Calculated properties

crystal	symmetry	system	functional	remark	surface energy [J m⁻²]	experimental value
TiIrSi2 (010) surface	Pmc2_1, #26	9.3 Å thin film	r²SCAN	-	1.65	-
cassiterite (SnO2)	-	(100) surface plane, 12.1 Å thin film	revTPSS	doubtful: it includes the strain energy of another functional's geometry	1.28	-
YAlO3 (11-20) surface	R-3c, #167	7.9 Å thin film	SevenNet-l3i5 (machine-learned potential)	-	1.20	-
In2PSb	P3m1	(11-20) surface, 4.4 Å film	PW91	doubtful: it includes the strain energy of another functional's geometry	0.31	-
AlH3	R-3c	(11-20) surface, 8.8 Å film	MACE-MPA-0+D3(BJ) (machine-learned potential)	-	0.80	-
LiMg2 (10-10) surface	R32, #155	4.7 Å thin film	GGA-PBE	-	0.64	-
cotunnite HfO2 (001) surface	Pnma, #62	13.0 Å thin film	r²SCAN	-	1.28	-
Li4Ag2PbBi (11-20) surface	R3m, #160	11.8 Å thin film	PBE+D3	doubtful: it includes the strain energy of another functional's geometry	0.80	-
L12 AuCu3 (111) surface	-	8.6 Å thin film	GGA-PBE	doubtful: it includes the strain energy of another functional's geometry	1.07	-
InBNSb (11-20) surface	R3m, #160	9.0 Å thin film	LDA	doubtful: it includes the strain energy of another functional's geometry	0.77	-
ordered Ge0.5Si0.5O2 (001) surface	P2_1, #4	7.0 Å thin film	GGA-PBE	doubtful: it includes the strain energy of another functional's geometry	1.49	-
SiO2	C2221	(110) surface, 4.4 Å film	LDA	doubtful: it includes the strain energy of another functional's geometry	0.66	SiO2 (phase not stated): mean surface energy 0.287 J/m² (surface free energy in vacuo)
In3NPAs	P3m1	(11-20) surface, 6.0 Å film	GGA-PBE	doubtful: it includes the strain energy of another functional's geometry	0.47	-
CoNi2Si6	Immm	(001) surface, 17.0 Å film	GGA-PBEsol	-	1.56	-
YScInN3 (11-20) surface	P3m1, #156	10.0 Å thin film	GGA-PBEsol	-	2.09	-
In	Fm-3m	(001) surface, 11.7 Å film	PET-MAD-S 1.6 (machine-learned potential)	-	0.39	In (I4/mmm): mean surface energy 0.6 J/m²